Calculated properties

| crystal | space group | system | method | remark | result |
|---|---|---|---|---|---|
| zb-AlN:Be,Ti with Be on 12.5% and Ti on 12.5% of cation sites | - | 0 GPa, Al36Be6Ti6N48 quasirandom supercell, single configuration | r2SCAN+rVV10 | - | Al effective coordination number 4.0; mean bond length at Al sites 1.888 angstrom; Ti effective coordination number 4.0; mean bond length at Ti sites 1.910 angstrom; Be effective coordination number 3.8; mean bond length at Be sites 1.818 angstrom |
| bare (0001) face of beta-Si3N4 | - | F atom (bonded to C; one of 3 alike) of intact adsorbed CF4, coverage 0.67 × 10¹⁴ cm⁻² | HSE06 ΔSCF on r2SCAN+rVV10 geometries | not checked against measurements; the surface is metastable, as it has a lower form; at best metastable, as a reacted form is lower; less sure, as electrons probably drifted into a level that the hole pulls down | F 1s core-level shift (CLS) from the line of F bound to C in gas-phase CF4 0.40 eV |
| amorphous indium-zinc oxide (2:1 In:Zn) | - | O atom (bonded to 3 In and 1 Zn; 3.76 Å from the defect) at interstitial H (charge +1; as a hydroxyl; nearest metals Zn at 2.5 Å, In at 2.6 Å, In at 2.6 Å, Zn at 2.7 Å and In at 2.8 Å) | HSE06 on r2SCAN geometries | such values missed their lab check; a learned potential made the glass | ¹⁷O NMR quadrupolar coupling parameter C_Q -1.84 MHz |
| single Co adatom on a pseudomorphic Co monolayer on Ru(0001) | - | - | transition-state theory on PBEsol | not checked against measurements; it's partly embedded in the top layer; the added element's arrangement is assumed; the prefactor is assumed, and may be tenfold off | single-path rate of place exchange between adatom and surface atom at 25 °C 420000 s⁻¹; single-path rate of place exchange between adatom and surface atom at 100 °C 1.1e+07 s⁻¹; single-path rate of place exchange between adatom and surface atom at 250 °C 4.5e+08 s⁻¹; single-path rate of place exchange between adatom and surface atom at 400 °C 3.5e+09 s⁻¹ |
| CH2CHCH2* dissociation to CH2CHCH* + H* at the (100) surface of rhodium | - | - | RPBE//rev-vdW-DF2 | not checked against measurements | ΔE of reaction with adsorbates at infinite separation 0.02 eV |
| W on Ga's site with added H near the interface of amorphous SiO2 on β-Ga2O3(-201) | - | 2.6 Å deep, β-Ga2O3 side of interface 1 | HSE06 | one site in one model; shallow levels aren't counted; includes a wider rearrangement of the stack; its depth differs with its charge | lowest-formation-energy charge state, EF at VBM of β-Ga2O3 4 e; stable charge state q for EF at conduction-band minimum of β-Ga2O3 0.00 e |
| solid Ti2(thd)2(OiPr)6 | - | molecular crystal, space group P-1, 1 formula unit per primitive cell, hypothetical packing copied from the Hf analogue, an ordered model of a disordered crystal | PBE0-D4//rev-vdW-DF2 | the same calculation in rev-vdW-DF2 missed its lab check on differences between like compounds; melting and decomposition are ignored; this method overstates metal-organics' vapor pressures, on average over tenfold; a very soft mode may overstate the entropy and pressure | log10 vapour pressure (Pa) at 25 °C -1.1; log10 vapour pressure (Pa) at 125 °C 4.5; log10 vapour pressure (Pa) at 175 °C 6.4; log10 vapour pressure (Pa) at 225 °C 7.9; T_subl at p_sat = 1 Torr 348 K |
| gas-phase reaction In(CH3)2(OH) + H2O → In(CH3)(OH)2 + CH4 | - | - | ωB97M-V//ωB97X-D3(BJ) | - | Eckart tunneling correction factor for the highest transition state at 100 °C 4.8; Eckart tunneling correction factor for the highest transition state at 200 °C 2.4; Eckart tunneling correction factor for the highest transition state at 300 °C 1.8; Eckart tunneling correction factor for the highest transition state at 400 °C 1.5 |
| amorphous gallium-zinc oxide (1:2 Ga:Zn) | - | Zn atom (bonded to 4 O; 3.83 Å from the defect) at an O vacancy (charge 0; the missing O was bonded to 2 Ga and 2 Zn; nearest metals Ga at 1.5 Å, Zn at 1.5 Å, Ga at 1.9 Å, Zn at 2.9 Å and Ga at 3.5 Å) | HSE06 on r2SCAN geometries | such values missed their lab check; a learned potential made the glass | ⁶⁷Zn NMR quadrupolar coupling parameter C_Q 17.2 MHz |
| GeH(SiH3)2-H + H2O2 + NH3 in water, oxidation at the Ge-H bond (cluster model of SiGe) | - | extra explicit H2O: 3, etchant: 1 M and preassociated, oxidation: single-step | ωB97M-V/SMD//B3LYP-D4 | this method missed its lab check | Gibbs energy change ΔG for forming the prereaction complex from the separated reactants at 25 °C 28.7 kJ mol⁻¹; relative Gibbs energy of the post-reaction complex (25 °C, separated reactants as zero) -327.9 kJ mol⁻¹ |
| aqueous-phase reaction between HF and Si(OH)3(SiH2SiH3) forming SiF(OH)3 and Si2H6 | - | non-ionized species at 1 mol·L⁻¹ in pure water, solvent not modeled explicitly | ωB97M-V/SMD//B3LYP-D4 | checked against only a few measurements; the continuum hydrates HF too weakly | ΔG_rxn at 25 °C -160.7 kJ mol⁻¹; electronic energy change of the reaction -148.6 kJ mol⁻¹ |
| W2C | P-31m | In migration by the interstitial mechanism | r2SCAN | not checked against measurements | Em in the (001) plane 0.94 eV; 3D migration barrier 2.36 eV; solution energy at the highest saddle point, relative to bulk In 8.85 eV |